RPBE//r²SCAN+rVV10 predicts that the reaction H* + H* → H2(g) (recombinative desorption) at two bonded surface atoms (B-H and N-H) on otherwise clean GaN(10$\bar{1}$0) surface (A = 1.32 nm² per surface cell) (remark: not checked against measurements) has an energy change of reaction, final state = separated products of 0.48 eV, a reaction energy to the adsorbed products, before desorption of 0.52 eV and a desorption energy of the gaseous product of -0.04 eV.